Q: What does HSE06 ΔSCF on r²SCAN+rVV10 geometries give for an O atom (bonded to Mo, and to Ti of the surface) of intact adsorbed MoO2Cl2 on pristine anatase TiO2(101) (surface coverage 0.86 nm⁻²) (remark: its lab check passed, but had no case like this; partly dissociated, with a bond stretched by over 18%)?
A: The oxygen 1s ionisation energy referred to the adsorbate-free surface's vacuum level after calibration against a single measured line is 536.38 eV and the O 1s chemical shift referenced to the substrate's own O 1s line is 0.73 eV.

Task: estimate the r²SCAN ΔSCF on r²SCAN+rVV10 geometries result for an O atom (bonded to C and Al; one of 3 alike) of gaseous trimethoxoaluminium (Al(OMe)3) (one molecule in free space) (remark: its lab check passed, but lacked some of these elements).
Answer: O 1s ionization potential (IP, relative to vacuum, aligned to one experimental line) 537.58 eV, shift in O 1s core ionisation energy relative to oxygen attached to 2 H in H2O gas -2.32 eV, initial-state part of BE(O 1s) − BE(1s of O bonded to 2 H in H2O gas) -0.66 eV and O 1s core-level shift minus its initial-state part, relative to O bonded to 2 H in gas-phase H2O -1.66 eV

Q: What does HSE06 ΔSCF on r²SCAN+rVV10 geometries give for a surface O atom (bonded to 2 Si, and to Al of the adsorbate; 0.9 Å below the adsorbate-free surface's top heavy atom) beside reacted AlMe2Cl (split into CH3AlCl (on O) and CH3 (on Si)) on SiO2 (amorphous, 4.1 surface F per nm²) (surface coverage 0.69 nm⁻²) (remark: its lab check passed, but had no case like this; one small patch, and a learned potential made the glass; the surface is metastable, as it has a lower form; other products may be lower)?
A: The oxygen 1s ionisation energy referred to the adsorbate-free surface's vacuum level after calibration against a single measured line is 540.00 eV and the O 1s chemical shift referenced to the substrate's own O 1s line is 1.19 eV.

Task: estimate the LAK ΔSCF on r²SCAN geometries result for an O atom (bonded to 2 Si at 1.62 to 1.71 Å with an angle of 96°; 2.6 Å from the defect's centre; 3.8 Å into the amorphous SiO2 from the electrode's outer plane) at interstitial O (2.0 Å into the amorphous SiO2 from the electrode's outer plane) in a stack of TiN(001)/amorphous SiO2/TiN(001) with an excess of 1.7 O atoms nm⁻² (remark: atoms' shifts narrowly missed their lab check; one small model of the interface; the oxide's binding energies are probably too high).
Answer: EB(O 1s) relative to EF, calibrated to one measured peak 531.44 eV

Q: What does HSE06 ΔSCF on r²SCAN+rVV10 geometries give for an O atom (bonded to C, and to Hf of the surface; O-C 1.27 Å, O-surface Hf 2.19 Å) of intact adsorbed Mo(CO)6 on bare monoclinic-phase HfO2 (-111) substrate (surface coverage 0.76 nm⁻²) (remark: its lab check passed, but had no case like this)?
A: The oxygen 1s ionisation energy referred to the adsorbate-free surface's vacuum level after calibration against a single measured line is 536.40 eV and the O 1s chemical shift referenced to the substrate's own O 1s line is 0.91 eV.

Task: estimate the HSE06 ΔSCF on r²SCAN+rVV10 geometries result for hydroxylated hexagonal La2O3(0001) (10.0 OH/nm²) (remark: its lab check passed, but had no case like this; one of several forms of this termination; the surface is metastable, as it has a lower form; the substrate's O line converged slowly).
Answer: vacuum-referenced O 1s XPS binding energy of the interior component at a depth of roughly 6 Å (calibrated to a single measured peak) 532.00 eV

Q: What does PBEsol ΔSCF on r²SCAN+rVV10 geometries give for an O atom (in C3H5O2; bonded to C, and to Zr of the surface) of reacted EtCOOH (split into C3H5O2 (on Zr) and H (on O)) on hydroxyl-covered monoclinic ZrO2(-111) with a bridging OH density of 4.5 × 10¹⁴ cm⁻² (surface coverage 0.75 nm⁻²) (remark: its lab check passed, but had no case like this; other products may be lower)?
A: The oxygen 1s ionisation energy referred to the adsorbate-free surface's vacuum level after calibration against a single measured line is 536.23 eV and the O 1s chemical shift referenced to the substrate's own O 1s line is 1.41 eV.

Q: What does PBEsol ΔSCF on r²SCAN+rVV10 geometries give for an O atom (in C3CoNO4; bonded to C; one of 3 alike) of reacted Co(CO)3(NO) (inserted into a surface Si-Si bond) on hydrogen-passivated Si(100)-2×1 surface with a single H on every dimer atom (surface coverage 0.85 nm⁻²) (remark: its lab check passed, but had no case like this; other products may be lower; less sure, as electrons probably drifted into a level that the hole pulls down)?
A: The oxygen 1s ionisation energy referred to the adsorbate-free surface's vacuum level after calibration against a single measured line is 537.95 eV.

Q: What does PBEsol ΔSCF on r²SCAN+rVV10 geometries give for an O atom (in C5H13O2Si; bonded to C and Si) of reacted Si(nPr)(OMe)3 (split into C5H13O2Si (on Mo) and CH3O (on Mo)) on pristine Mo(110) (surface coverage 0.65 nm⁻²) (remark: its lab check passed, but had no case like this; other products may be lower)?
A: The EB(O 1s) (EF = 0, calibrated to one experimental line) is 532.35 eV.

Q: What does PBEsol ΔSCF on r²SCAN+rVV10 geometries give for a surface O atom (bonded to H and Ga; accepting an H bond from N; level with the surface's top heavy atom; one of 6 alike) of GaN(10-10), with one OH on each top Ga and one H on each top N (remark: its lab check passed, but had no case like this)?
A: The O 1s ionization potential (IP, relative to vacuum, aligned to one experimental line) is 536.26 eV.

Task: estimate the PBEsol ΔSCF on r²SCAN+rVV10 geometries result for an O atom (in C2H3O; bonded to C, and to Ir of the surface) of reacted acetic acid (split into C2H3O (on Ir and O) and OH (on Ir)) on Ir(111), with a quarter layer of O in fcc hollows (2×2) (coverage 0.98 per nm²) (remark: other products may be lower).
Answer: EB(O 1s) (EF = 0, calibrated to one experimental line) 531.34 eV

Task: estimate the PBEsol ΔSCF on r²SCAN+rVV10 geometries result for a surface O atom (bonded to 2 Al, and to Si of the adsorbate; accepting an H bond from O; 0.2 Å above the adsorbate-free surface's top heavy atom) beside the adsorbed product of the step O-H* + SiHCl3 → O-SiHCl2* + HCl on hydroxylated α-Al2O3(0001), with 15.3 bridging OH per nm² (coverage 0.73 per nm²) (remark: its lab check passed, but had no case like this; the product may have lower forms).
Answer: oxygen 1s ionisation energy referred to the adsorbate-free surface's vacuum level after calibration against a single measured line 535.46 eV and O 1s chemical shift referenced to the substrate's own O 1s line 1.11 eV

Task: estimate the r²SCAN ΔSCF on r²SCAN+rVV10 geometries result for a surface O atom (bonded to H, Ga and In; level with the adsorbate-free surface's top heavy atom) beside reacted acetic acid (split into C2H3O2 (on In and Zn) and H (on O)) on bare amorphous InGaZnO4 substrate (surface coverage 0.86 nm⁻²) (remark: its lab check passed, but had no case like this; one small patch, and a learned potential made the glass; other products may be lower).
Answer: oxygen 1s ionisation energy referred to the adsorbate-free surface's vacuum level after calibration against a single measured line 538.64 eV, O 1s chemical shift referenced to the substrate's own O 1s line 2.60 eV, O 1s core-level shift excluding final-state screening, relative to the same line of the substrate 1.40 eV and final-state (screening) contribution to the O 1s binding energy shift from the substrate line 1.20 eV

Task: estimate the PBEsol ΔSCF on r²SCAN+rVV10 geometries result for an O atom (in C8H10O2Ru; bonded to C, and to Ru of the surface; one of 2 alike) of the adsorbed product of the step Ru(dmbd)(CO)3 → Ru(dmbd)(CO)2* + CO* (dmbd = 2,3-dimethylbutadiene) on pristine Ru(0001) (surface coverage 0.99 nm⁻²) (remark: its lab check passed, but had no case like this; the product may have lower forms).
Answer: EB(O 1s) (EF = 0, calibrated to one experimental line) 530.85 eV

Task: estimate the HSE06 ΔSCF on r²SCAN+rVV10 geometries result for an O atom (in ClMoO2; bonded to Mo) of the adsorbed product of the step MoO2Cl2 → MoO2Cl* + Cl* on bare Ge(100) slab with p(2×2) dimer buckling (surface coverage 0.78 nm⁻²) (remark: its lab check passed, but had no case like this; the product may have lower forms; less sure, as electrons probably drifted into a level that the hole pulls down).
Answer: oxygen 1s ionisation energy referred to the adsorbate-free surface's vacuum level after calibration against a single measured line 535.50 eV

Task: estimate the PBEsol ΔSCF on r²SCAN+rVV10 geometries result for an O atom (in ClMoO2; bonded to Mo) of the adsorbed product of the step MoO2Cl2 → MoO2Cl* + Cl* on clean AlN(10-10) (surface coverage 1.08 nm⁻²) (remark: its lab check passed, but had no case like this; the product may have lower forms).
Answer: oxygen 1s ionisation energy referred to the adsorbate-free surface's vacuum level after calibration against a single measured line 535.73 eV

Q: What does r²SCAN ΔSCF on r²SCAN+rVV10 geometries give for an O atom (bonded to 2 Al and Ni of the surface) of reacted CO2 (split into O (on Al and Ni) and CO (on Ni)) on clean NiAl(110) (surface coverage 1.08 nm⁻²) (remark: its lab check passed, but had no case like this; other products may be lower)?
A: The EB(O 1s) (EF = 0, calibrated to one experimental line) is 529.75 eV.

Q: What does PBEsol ΔSCF on r²SCAN+rVV10 geometries give for an O atom (in CO; bonded to C, and to Ti of the surface) of reacted CoCp(CO)2 (split into C5H5Co (on Si and Ti), CO (on Ti) and CO (on Si and Ti)) on pristine (001) facet of C54-type TiSi2 (surface coverage 0.64 nm⁻²) (remark: its lab check passed, but had no case like this; the thin slab distorts; the surface is metastable, as it has a lower form; other products may be lower)?
A: The EB(O 1s) (EF = 0, calibrated to one experimental line) is 530.76 eV.

Task: estimate the r²SCAN ΔSCF result for an O atom (bonded to 2 Si at 1.70 Å and 1 Ta at 2.72 Å; 2.6 Å into the amorphous SiO2 from the electrode's outer plane) in a stack of TaN(001)/amorphous SiO2/TaN(001) with an excess of 4.0 O atoms nm⁻² (remark: atoms' shifts narrowly missed their lab check; one small model of the interface; the oxide's binding energies are probably too high).
Answer: EB(O 1s) relative to EF, calibrated to one measured peak 532.80 eV

Task: estimate the r²SCAN ΔSCF on r²SCAN+rVV10 geometries result for an O atom (bonded to C, and to In of the surface) of intact adsorbed acetic acid on clean InP(110) (surface coverage 0.68 nm⁻²) (remark: its lab check passed, but had no case like this; less sure, as electrons probably drifted into a level that the hole pulls down).
Answer: oxygen 1s ionisation energy referred to the adsorbate-free surface's vacuum level after calibration against a single measured line 537.60 eV

Q: What does PBEsol ΔSCF on r²SCAN geometries give for an O atom (bonded to 2 Al at 1.75 to 1.83 Å and 1 Mo at 2.17 Å; bonded to the added Mo; 3.7 Å into the amorphous Al2O3 from the electrode's outer plane) at Mo on Al's site (1.9 Å into the amorphous Al2O3 from the electrode's outer plane) in a stack of amorphous Al2O3 film with Mo(110) top and bottom electrodes and 6.2 × 10¹⁴ cm⁻² of extra oxygen (remark: atoms' shifts narrowly missed their lab check; one small model of the interface; the stack has a lower, rebuilt form; includes a wider rearrangement of the stack; the oxide's binding energies are probably too high)?
A: The EB(O 1s) relative to EF, calibrated to one measured peak is 530.81 eV.

Task: estimate the PBEsol ΔSCF on r²SCAN+rVV10 geometries result for an O atom (bonded to S, and to Si of the surface; one of 2 alike) of intact adsorbed SO2 on bare CoSi2(111), ending in a Si-Co-Si trilayer (coverage 0.91 per nm²) (remark: its lab check passed, but had no case like this).
Answer: EB(O 1s) (EF = 0, calibrated to one experimental line) 531.32 eV

Task: estimate the PBEsol ΔSCF on r²SCAN geometries result for an O atom (bonded to 1 Ti at 1.77 Å and 1 Hf at 1.93 Å with an angle of 145°; 2.9 Å from the defect's centre; 1.8 Å into the monoclinic HfO2(010) from the electrode's outer plane) at Al on Hf's site (3.3 Å into the monoclinic HfO2(010) from the electrode's outer plane) in a stack of monoclinic HfO2(010) between TiN(001) electrodes with 3.7 more O per nm² (remark: atoms' shifts narrowly missed their lab check; one small model of the interface; the oxide's binding energies are probably too high).
Answer: EB(O 1s) relative to EF, calibrated to one measured peak 529.79 eV

Task: estimate the RPBE ΔSCF on r²SCAN+rVV10 geometries result for an O atom (bonded to S, and to Rh of the surface) of intact adsorbed SO2 on bare Rh(111) (coverage 1.01 per nm²).
Answer: EB(O 1s) (EF = 0, calibrated to one experimental line) 530.18 eV

Task: estimate the r²SCAN ΔSCF result for an O atom (bonded to 1 Hf at 1.94 Å and 1 Zr at 2.11 Å with an angle of 152°; 4.1 Å into the orthorhombic Hf0.5Zr0.5O2 from the electrode's outer plane that the polarization points away from) in a stack of orthorhombic Hf0.5Zr0.5O2 capacitor with W(001) electrodes (remark: atoms' shifts narrowly missed their lab check; one small model of the interface; the oxide's binding energies are probably too high).
Answer: EB(O 1s) relative to EF, calibrated to one measured peak 529.85 eV